DFT results

| compound | symmetry | method | lowest Γ-point phonon frequency excluding acoustic modes (imaginary reported as negative) [cm-1] |
|---|---|---|---|
| HfGeO4 (hafnium germanate) | Cmmm, orthorhombic | PET-OMat-S (machine-learned potential) | 113.9 |